DFT results

[revPBE] PtPdNi2Ge4 (Pm), -2.25% uniaxial strain along [010]: average DOS within approximately ±0.2 eV of the Fermi level = 0.366 states/eV per atom